Simulation summary

With transition-state theory on optB88-vdW//r²SCAN+rVV10 (no better than guessing on published processes), we obtain for the initial uptake of TaCl5 after the inhibitor aniline (100 Pa; a layer with a one-molecule gap in each cell wherever it stays) on bare Cu(111) vs. a-SiO2 (4.1 OH/nm²) (under 10 Pa of precursor) (remark: r2SCAN+rVV10 missed its lab check on sticking probabilities; first steps on ideal surfaces, not a film's selectivity; one patch of a glass that a learned potential made; the limits are for a further step that takes 1 s or no time; the slab has a lower form; this approach missed its lab check on selectivity) a lower limit of log_10[R_uptake(Cu(111))/R_uptake(SiO2)] at 250 °C of -4.8, a lower limit of log_10[R_uptake(Cu(111))/R_uptake(SiO2)] at 400 °C of -7.4, a lower limit of log_10[R_uptake(Cu(111))/R_uptake(SiO2)] at 550 °C of -8.9, an upper bound on log10 of the uptake-rate ratio, Cu(111) to SiO2, at 250 °C of 0.0, an upper bound on log10 of the uptake-rate ratio, Cu(111) to SiO2, at 400 °C of 0.0 and an upper bound on log10 of the uptake-rate ratio, Cu(111) to SiO2, at 550 °C of -0.1.